{"compound": "Pd₃Cu₃TiY", "space_group": "Pm, monoclinic", "method": "HSE12s", "remark": "doubtful: the cell and its end members may not have kept one structure", "mixing energy relative to YTiPd₆ and YTiCu₆ in the Pmm2 structure [meV atom⁻¹]": -52.72}